Q: What does DFT-PBE give for the Ni1 Ru1(101) surface (space group P4/mmm) (17.0 Å thin film)?
A: The work function is 5.1 eV.

Task: estimate the DFT-PBE result for the Ga3 Ni2(0001) surface (space group P-3m1) (14.8 Å thin film).
Answer: work function 4.5 eV

Q: What does WC give for the MnP-type platinum monogermanide(010) surface (7.5 Å thin film)?
A: The work function is 4.7 eV.

Task: estimate the DFT-PBEsol result for the Co1 Ni1 Si2(001) surface (space group P2$_{1}$) (4.4 Å thin film).
Answer: work function 4.8 eV